Crystal, Case, Method, Remark, ⁹¹Zr quadrupole coupling constant CQ [MHz], Asymmetry parameter of the electric-field-gradient (EFG) tensor
monoclinic zirconium dioxide, "N–vacancy complex (N_O–V_O), charge 0, spin 1/2, on the O site with 4 Zr at a mean 2.21 Å and the O site with 3 Zr at a mean 2.09 Å, about C1 symmetry, nucleus: Zr with 5 O at 2.06 to 2.29 Å and 1 N at 2.09 Å, 3.48 Å from the atom with the most spin", HSE, "not checked against measurements; the sign means little, as η is near 1", 44.1, 0.90